Calculated properties

NH2/NH-terminated amorphous Si3N4 (4.3 NH2/nm², 4.3 NH/nm²), butylsilane adsorbed, 1.16 nm² cell by transition-state theory on optB88-vdW//r2SCAN+rVV10 (remark: not checked against measurements; one patch of a glass that a learned potential made; the slab has a lower form) => Arrhenius activation energy of molecular desorption (250 °C) 0.70 eV, log10 of the rate constant of molecular desorption in s⁻¹ (150 °C) 9.0, log10 of the rate constant of molecular desorption in s⁻¹ (250 °C) 10.6, log10 of the rate constant of molecular desorption in s⁻¹ (350 °C) 11.7, log10 of the rate constant of molecular desorption in s⁻¹ (450 °C) 12.5
NH2 elimination from gaseous Bi(NH2)3⁺ yielding Bi(NH2)2⁺ by ωB97M-V//ωB97X-D3(BJ) (remark: not checked against measurements) => dissociation energy at 0 K 0.94 eV
amorphous oxide with a metal composition of In:Ga:Zn = 3:1:1, O atom (bonded to 2 Ga and 1 Zn at 1.85 to 1.95 Å), defect-free, quenched sample 4 by LAK on r2SCAN geometries (remark: such values missed their lab check; a learned potential made the glass) => quadrupole coupling C_Q of ¹⁷O 3.84 MHz
the gas-phase dissociative ionization e⁻ + ZrMeCl2 → ZrCl2 + CH3⁺ + 2 e⁻ by CCSD(T)//ωB97X-D3(BJ) (remark: not checked against measurements) => thermochemical threshold energy at 0 K 12.97 eV